Simulation summary

Ta6Mo3Ir in P21/m by DFT (r2SCAN) => mean Bader atomic volume of tantalum 15.5 Å^3, mean Bader atomic volume of molybdenum 17.6 Å^3, mean Bader atomic volume of iridium 21.6 Å^3
La3PSe2 in #71 by r²SCAN+rVV10 => mean Bader atomic volume of lanthanum 23.1 Å^3, mean Bader atomic volume of phosphorus 32.6 Å^3, mean Bader atomic volume of selenium 33.0 Å^3
K2TlPaTe4 in P2/m by r²SCAN+rVV10 => mean Bader atomic volume of potassium 23.2 Å^3, mean Bader atomic volume of thallium 31.5 Å^3, mean Bader atomic volume of protactinium 22.9 Å^3, mean Bader atomic volume of tellurium 49.8 Å^3
Na2BeGeTe4 in I-4 by r²SCAN+rVV10 => mean Bader atomic volume of sodium 11.2 Å^3, mean Bader atomic volume of beryllium 3.0 Å^3, mean Bader atomic volume of germanium 20.1 Å^3, mean Bader atomic volume of tellurium 49.4 Å^3
TiRh2Sb in #139 by DFT (r2SCAN) => mean Bader atomic volume of rhodium 17.2 Å^3, mean Bader atomic volume of titanium 9.6 Å^3, mean Bader atomic volume of antimony 18.3 Å^3
V4W5Mo2 in C2/m by DFT (r2SCAN) => mean Bader atomic volume of vanadium 10.7 Å^3, mean Bader atomic volume of tungsten 17.7 Å^3, mean Bader atomic volume of molybdenum 16.1 Å^3
BaSiN2 in Pnma by DFT (r2SCAN) => mean Bader atomic volume of barium 23.1 Å^3, mean Bader atomic volume of silicon 3.1 Å^3, mean Bader atomic volume of nitrogen 16.4 Å^3
ZnCaSr in #129 by DFT (r2SCAN) => mean Bader atomic volume of strontium 29.9 Å^3, mean Bader atomic volume of calcium 20.2 Å^3, mean Bader atomic volume of zinc 51.0 Å^3